Simulation summary

Al₄Co₅ (I4/mmm, no. 139) by GAM → total magnetic moment per atom 0.73 μB/atom
MgMoF₆ (P3̄1c, no. 163), (0001) plane strained biaxially by -0.8% by DFT (r2SCAN) → total magnetic moment per atom 0.25 μB/atom
C8H28F10N4O2Ti2 (P21/c), at 2.5 GPa by LC-ωPBE (remark: not the ground state) → total magnetic moment per atom 0.04 μB/atom
L10 NiFe (P4/mmm, no. 123), applied [001]–[100] shear of +2.25% by DFT (LDA) → total magnetic moment per atom 1.51 μB/atom [measured: unstrained Fe0.5Ni0.5 (alloy, Fm-3m): saturation moment per atom = 1.56 μB (single crystal, 300 K, disordered, volume magnetization)]
Zr₂VS₂Se₄ (P3m1, no. 156) by HSE06+D3(BJ) → total magnetic moment per atom 0.11 μB/atom
LaMnGe (P4/nmm, no. 129), under uniaxial strain of +1% in the [001] direction by DFT (r2SCAN) (remark: doubtful: it relaxed to a cell whose proportions differ from the given one's by over 8%) → total magnetic moment per atom 1.29 μB/atom
Fe₆Cu₃PdNi₂ (P4/mmm, no. 123) by HSE12s → total magnetic moment per atom 1.75 μB/atom
Ta₃NbFe₄Co₄Ga₄ (P4̄3m, no. 215), (111) plane strained biaxially by -3% by DFT (PBEsol) → total magnetic moment per atom 0.25 μB/atom
Mo₃Co₃Ni₂ (Pmm2, no. 25), at the lattice parameters of Mo₃Co₃Pt₂ by DFT (PBEsol) → total magnetic moment per atom 0.55 μB/atom
VW3S4Te4 (P3m1) by TPSS → total magnetic moment per atom 0.07 μB/atom
La2NiPtO6 (C2/m), spins parallel by LDA+U → total magnetic moment per atom 0.20 μB/atom
MoFe₂B₄ (Immm, no. 71), (001) plane strained biaxially by +2% by DFT (PBEsol) → total magnetic moment per atom 0.19 μB/atom